PBEsol + Landauer transport predicts that RuAl (CsCl structure) Σ3 (111)[1-10] STGB containing Mn substituted for Al (6.49 solute atoms per nm²) (remark: the same calculation in r2SCAN missed its lab check on pure metals' clean boundaries; the solute hardly binds there; the solute's site lies off the boundary plane; what a magnetic solute adds depends strongly on the functional; may not be converged) has a RA of the spin-up channel alone of 4.18 fΩ m² and an AR_↓ of 3.18 fΩ m².